gallium nitride (GaN), Al substituting for Ga complexed with a native N interstitial, charge -1, C1 symmetry, local vibrational mode: the 6th highest of 8, in a phonon gap by DFT (r2SCAN) → normalised kinetic energy distribution (KED) weight in the mode for a neighbouring N atom 1.49 Å away from the defect's N 0.29, mode kinetic energy fraction on the defect N 0.28, mode kinetic energy fraction on the defect Al 0.15, fraction of the mode's kinetic energy on a Ga atom 1.81 Å from the defect's N atom 0.05, mode kinetic energy fraction on N at 1.93 Å from the defect's Al 0.02, angle of the mode eigenvector to the crystallographic c axis at the defect's nitrogen atom 6 degrees
beta-silicon nitride, C substituting for Si complexed with C substituting for Si, charge -2, Cs symmetry, local vibrational mode: the highest of 3 found about its light atoms, shared by the defect's C and C by DFT (r2SCAN) (remark: further local modes may be missing) → mode kinetic energy fraction on the second of the defect's two C atoms 0.27, fractional contribution of one of the defect's two carbon atoms to the kinetic energy of the mode 0.27, mode kinetic energy fraction on N at 1.45 Å from the defect's C 0.15, squared amplitude of the normalized mass-weighted eigenvector on a N atom close to the defect 0.10, angle of the mode eigenvector to the crystallographic c axis at the second of the defect's two carbon atoms 30 degrees